When a surface Ni atom (bonded to 5 Si, and to Ga of the adsorbate; 0.1 Å below the adsorbate-free surface's top heavy atom) beside intact adsorbed GaEt3 on clean NiSi(010) (Pnma setting, b the shortest axis) (θ = 0.89 nm⁻²) is calculated with RPBE ΔSCF on r2SCAN+rVV10 geometries (remark: its lab check passed, but had no case like this; the thin slab distorts; the surface is metastable, as it has a lower form; partly dissociated, with a bond stretched by over 18%; its calibration, in a metal, may not carry over; at best metastable, as a reacted form is lower), the Ni 2p3/2 BE (vs. E_F, one-point calibration to experiment) is 853.12 eV.

When a surface Ni atom (bonded to 6 Al and 4 Ni, and to Zr of the adsorbate; 0.1 Å below the adsorbate-free surface's top heavy atom) beside intact adsorbed Zr(NMe2)4 on bare (110) face of NiAl (θ = 1.08 nm⁻²) is calculated with r2SCAN ΔSCF on r2SCAN+rVV10 geometries (remark: its lab check passed, but had no case like this), the Ni 2p3/2 BE (vs. E_F, one-point calibration to experiment) is 853.02 eV, the ΔE_B(Ni 2p3/2) relative to the substrate line is 0.15 eV, the Ni 2p3/2 CLS in the initial-state approximation, relative to the substrate peak is 0.14 eV and the Ni 2p3/2 final-state shift vs. the substrate line is 0.01 eV.